Q: What does r2SCAN meta-GGA give for the (11-20) surface of Ga2In2P3As [P3m1, #156] (6.0 Å thick)?
A: The surface energy is 0.64 J/m².

Q: What does DFT (PBEsol) give for the (110) surface of Ga3PdSc4 [P4/mmm, #123] (4.7 Å thick)?
A: The surface energy is 1.39 J/m².

Task: estimate the r2SCAN meta-GGA result for the (10-10) surface of Ba5Ca [P-62m] (12.8 Å film) (remark: doubtful: the cells may differ in a second way, such as a distortion that only some of them made, so their differences needn't come from the stated change).
Answer: surface energy 0.35 J/m²

Task: estimate the r2SCAN meta-GGA result for the (110) surface of Y2HfN3 [I4/mmm] (9.5 Å film).
Answer: surface energy 1.15 J/m²

Task: estimate the HSE06 hybrid DFT result for the (010) surface of SnPd5Mg6 [Immm, #71] (10.0 Å thick) (remark: doubtful: it includes the strain energy of another functional's geometry).
Answer: surface energy 1.10 J/m²

Task: estimate the r2SCAN+rVV10 result for the (110) surface of CoCu3Al4 [P4/mmm] (4.1 Å film).
Answer: surface energy 1.57 J/m²

Q: What does DFT (PBEsol) give for the (10-10) surface of NiPd2Sc3 [P-3m1, #164] (11.8 Å thick)?
A: The surface energy is 1.54 J/m².

Q: What does r2SCAN+rVV10 give for the (100) surface of NiPS [P21/c, #14] (11.0 Å thick)?
A: The surface energy is 0.55 J/m².

Task: estimate the DFT (PBEsol) result for the (110) surface of HgCu2GeS2Te2 [Fmm2, #42] (14.5 Å thick) (remark: doubtful: the cells may differ in a second way, such as a distortion that only some of them made, so their differences needn't come from the stated change).
Answer: surface energy 0.42 J/m²

Task: estimate the MACE-MPA-0 (machine-learned potential) result for the (100) surface of Cu2GeS3 [Imm2, #44] (3.7 Å thick).
Answer: surface energy 0.25 J/m²

Q: What does r2SCAN meta-GGA give for the (11-20) surface of BeSrAsH [P3m1, #156] (7.9 Å thick)?
A: The surface energy is 0.81 J/m².

Task: estimate the EAM (force field) result for the (10-10) surface of Ni3CoFe2 [P-3m1, #164] (6.4 Å thick).
Answer: surface energy 1.92 J/m²

Q: What does DFT-LDA give for the (11-20) surface of Bi2CdK4 [R-3m, #166] (15.2 Å thick) (remark: doubtful: it includes the strain energy of another functional's geometry)?
A: The surface energy is 0.26 J/m².

Task: estimate the PET-OMat-S (machine-learned potential) result for the (11-20) surface of CoMn3V2Si2 [R3m, #160] (5.9 Å thick).
Answer: surface energy 2.46 J/m²

Task: estimate the rev-vdW-DF2 result for the (11-20) surface of Nb2TiN3 [P-6m2, #187] (8.7 Å thick) (remark: doubtful: it includes the strain energy of another functional's geometry).
Answer: surface energy 3.14 J/m²

Q: What does r2SCAN+D3(BJ)-ATM give for the (101) surface of V5S4 [I4/m] (5.9 Å film)?
A: The surface energy is 1.87 J/m².